compound & space group & system & functional & remark & net magnetization [μB/atom] \\
\hline
Mn3Co & Pm-3m & on the lattice of Mn3Ir & LDA & - & 0.00 \\
Na2MoF5 & P4/mmm & - & DSH & not the ground state & 0.38 \\
Ag2Pd2Ni & P2/m & - & PBEsol & - & 0.14 \\
ZrCoNiSi$_2$ & I-4m2 & -2% [001] uniaxial strain & PBEsol & - & 0.13 \\
Co4AlGa2Ge & Pmmm & - & HSE06 & - & 0.40 \\
Mn2CdHgS3Se & Pm & on the lattice of Zn2CdHgS3Se & SCAN0 & - & 1.25 \\
HfFe4Pd & F-43m & - & r2SCAN+rVV10 & - & 1.58 \\
paramontroseite vanadium dioxide & Pnma & +1.8% shear deformation between [001] and [100] & HSE06 & - & 0.33 \\